With HSE06, we obtain for Ba2TaO4 in I4/mmm, #139 a ΔHf of -2.83 eV per atom.
Calculations on ScSbSe3 in P21/m, #11 with LAK (remark: doubtful: it includes the strain energy of another functional's geometry) yield a ΔHf of -1.01 eV per atom.
Calculations on Ni5PdAl2 in I4/mmm with HSE06 (remark: doubtful) yield a ΔHf of -0.50 eV per atom.
Calculations on Hf2ZrFe4Ge4 in Immm, #71 with PBEsol yield a ΔHf of -0.56 eV per atom.
With optB86b-vdW, we obtain for TaPd7 in I4/mmm, #139 (remark: doubtful: it includes the strain energy of another functional's geometry) a ΔHf of -0.33 eV per atom.
Calculations on FeCo5Ga6 in Immm with PET-OMat-S (machine-learned potential) yield a ΔHf of -0.24 eV per atom.
Calculations on Cs2AlInC4O12 in P-1 with r²SCAN yield a ΔHf of -1.93 eV per atom.
With BEEF-vdW, we obtain for Nb4Ru5Pt in C2/m, #12 a ΔHf of -0.31 eV per atom.